| Formula | Space group | System | Method | Remark | Result |
|---|---|---|---|---|---|
| Y₃SbO₇ | Cmcm, orthorhombic | substitutional germanium impurity at the antimony site (Ge_Sb), 1 in 4 | DFT (LDA) | doubtful: the moment doesn't fit the electron count, so bands are partly filled on this k-mesh | net spin magnetic moment per cell 0.773 μB; max. atomic spin moment ms 0.161 μB |
| Ba₂Ta₂O₇ | Cmcm, orthorhombic | substitutional strontium impurity at the barium site (Sr_Ba) (12-fold site), 1 in 8 | MACE-MPA-0 (machine-learned potential) | - | substitution energy -0.2 eV |
| In₃Se₄ | R-3m, rhombohedral | substitutional cobalt impurity at the indium site (Co_In) (3-fold site), 1 in 12 | hybrid DFT (HSE06) | - | electronic DOS in a window of about ±0.4 eV centered on the Fermi energy 0.146 states/eV per atom; spin polarization ratio near the Fermi energy -6.10 %; net spin magnetic moment per cell 2.768 μB; max. atomic spin moment ms 2.585 μB |
| HfMn₂P₂ | I4/mmm, tetragonal | (100)-oriented surface, 5.7 Å film | DFT (LDA) | - | magnetization M 0.2 μ_B/atom |
| Pd₂Cu₃ | C2/m, monoclinic | - | DFT (PBEsol) | - | electronic DOS in a window of about ±0.4 eV centered on the Fermi energy 0.441 states/eV per atom |
| Ag₄Cu | C2/m, monoclinic | (100)-oriented surface, 9.4 Å film | BEEF-vdW | - | electronic DOS in a window of about ±0.2 eV centered on the Fermi energy 0.275 states/eV per atom |
| Sn₂S₃Te | C2/m, monoclinic | ultrathin sheet, 2 layers | DFT (LDA) | - | ionization potential (IP) 6.1 eV |
| CsRb2CdF5 | Immm | - | SevenNet-l3i5 (machine-learned potential) | - | E_f -2.6 eV atom⁻¹ |
| zirconium disulfide | - | ultrathin sheet | vdW-DF3-opt2 | - | EA 5.5 eV |
| Ti₄NbGe₃ | I4/mcm, tetragonal | (101)-oriented surface, 11.3 Å film | hybrid DFT (HSE06) | - | E_vac − EF 3.8 eV |
| HgZn₇SeTe₇ | Pm, monoclinic | - | DFT (r2SCAN) | - | a-axis length 7.478 Å; cell parameter along the b axis 4.315 Å; unit cell dimension c 14.20 Å |
| Ag₃PTe₄ | Pmn2₁, orthorhombic | (100)-oriented surface, 17.3 Å film | DFT (PBEsol) | - | specific surface energy 0.2 J/m² |